We ran LAK on r2SCAN geometries on an O vacancy holding one H (charge 0; with one electron trapped on metals) in a-InZnO (In:Zn = 2:1) (remark: not checked against measurements; a learned potential made the glass; such forms are almost never the stable ones; most sites may ionize in a larger cell; some sites aren't minima in HSE06; some sites ionize in HSE06; some sites have a separate and much higher structure than the next lower charge's) and found that its rms width of the whole ESR spectrum from In, Ga and H hyperfine splittings (mean of 11 sites) is 310.6 mT, its total In, Ga and H hyperfine broadening of the ESR signal (1σ), lowest of 11 sites is 161.4 mT, its largest overall EPR linewidth (standard deviation) from In, Ga and H hyperfine interactions across 11 sites is 525.7 mT and its 1σ spread of ΔB_rms for the full ESR pattern from In, Ga and H hyperfine splittings (11 sites) is 121.6 mT.